DFT results

PBEsol on r²SCAN geometries run on a-HfO2 with each replaced O exchanged for 2 F, 0.8 per nm², starting from the bare surface, recoil ejection of HfF from the surface, HfF with its shared ligands kicked outward normal to the surface, its Hf bonded to 5 surface O atoms and its F atoms making 1 bonds to surface Hf, Hf 1.08 Å under the uppermost atom, 1.19 nm², 0 K (remark: not checked against measurements; a learned potential made the glass) finished: frozen-geometry removal energy E_rem of neutral HfF = 20.67 eV
RPBE on r²SCAN geometries run on initially adsorbate-free Al(110) slab with F added at an areal density of 6.7 nm⁻², recoil ejection of AlF from the surface, kick along the outward normal to the group AlF as a whole with ligands that it shared with its neighbours, which has 7 Al-Al and 1 F-Al bonds to the surface and whose Al lies 3.85 Å below the highest atom, 0.90 nm² cell at 0 K (remark: the same calculation in r2SCAN missed its lab check on differences between elements' cohesive energies) finished: frozen-geometry removal energy E_rem of neutral AlF = 3.05 eV
HSE06 on r²SCAN geometries run on H-passivated Si(110) (initially one H per top-layer Si) with HF added at a coverage of 1.6 nm⁻², recoil ejection of SiHF2 from the surface, COM kick to SiHF2 along the outward normal, 1 Si-Si bond to slab, group's Si at depth 0.91 Å from topmost atom, A_cell = 1.25 nm², T = 0 K (remark: the same calculation in r2SCAN missed its lab check on differences between elements' cohesive energies) finished: frozen-geometry removal energy E_rem of neutral SiHF2 = 2.96 eV
r²SCAN run on Cl-Ge(100)(2×1) with one Ge-Cl bond on each dimer atom, recoil ejection of Ge from the surface, outward normal recoil of Ge (4 Ge-Ge surface bonds, depth 3.28 Å below the top atom), cell area 1.28 nm², 0 K (remark: this method missed its lab check on differences between elements' cohesive energies) finished: single-point removal energy of neutral Ge with no geometry optimization = 7.23 eV
r²SCAN+rVV10 on r²SCAN geometries run on initially bare W(110), then modified (added Cl: 4.7 per nm²), recoil ejection of W from the surface, kick along the outward normal to the W atom, which has 10 W-W and 2 W-Cl bonds to the surface and lies 1.83 Å below the highest atom, 0.85 nm² cell at 0 K (remark: the same calculation in r2SCAN missed its lab check on differences between elements' cohesive energies; the free atom's calculated spin isn't the real one's) finished: single-point removal energy of neutral W with no geometry optimization = 9.73 eV